formula	space group	theory	formation energy [eV atom⁻¹]
Mg6S4TeSe	R3	PBE+D3	-1.36
monoclinic barium strontium nickel oxide (BaSrNiO3)	C2/c	PBE+U	-2.33